Computed values

Crystal & Space group & Case & Method & Remark & Result \\
\hline
AgAl₃Cu₂Pt₃ & Pmm2, #25 & - & HSE06 & - & electronic DOS in a window of about ±0.2 eV centered on the Fermi energy 0.295 states/eV per atom \\
B₂Ga & P6/mmm, #191 & - & AM05 & - & electronic DOS in a window of about ±0.2 eV centered on the Fermi energy 0.156 states/eV per atom; average Fermi velocity 15.82 10⁵ m/s \\
AsB₄N₂P & Cm, #8 & using the B₄N₂PSb cell parameters & HSE06 & - & electronic DOS in a window of about ±0.2 eV centered on the Fermi energy 0.147 states/eV per atom \\
LaCoSi & P4/nmm & - & TM & - & electronic DOS in a window of about ±0.2 eV centered on the Fermi energy 0.476 states/eV per atom; spin polarization near the Fermi level 36.84 %; largest single-site spin moment (m_max) 0.441 Bohr magnetons \\
Hf₂Mn & C2/m, #12 & - & HSE12s & doubtful: a missing or small moment may come from starting with too little spin, or none & electronic DOS in a window of about ±0.2 eV centered on the Fermi energy 0.903 states/eV per atom \\
NiAs-type IrSn & - & - & HSEsol & - & electronic DOS in a window of about ±0.2 eV centered on the Fermi energy 0.310 states/eV per atom; average Fermi velocity 9.702 10⁵ m/s \\
In₃P₂Sb & I4/mmm, #139 & under 2 GPa pressure & LDA & - & electronic DOS in a window of about ±0.2 eV centered on the Fermi energy 0.516 states/eV per atom \\
NiCo2CuSn4 & C2/m & on the lattice of NiAu2CuSn4 & HSE06 & - & electronic DOS in a window of about ±0.2 eV centered on the Fermi energy 0.502 states/eV per atom \\